crystal  space group  case  functional  result
Ge  P63/mmc  Hf on Ge's site at the I3 (T2) stacking fault on (0001), charge 0  r2SCAN (VASP)  relaxation volume (far from the fault) 14.4 Å³
α-quartz silica  -  point defect Fe(Si), charge 0, spin 2, about C2 symmetry, nucleus: Fe with 4 O at 1.74 to 1.76 Å, part of the defect and with the most spin  HSE06  net spin on the atom (in its Voronoi cell) 3.460 electrons; net s spin on the atom (in its PAW sphere) 0.014 electrons; net p spin on the atom (in its PAW sphere) 0.063 electrons; net d spin on the atom (in its PAW sphere) 3.340 electrons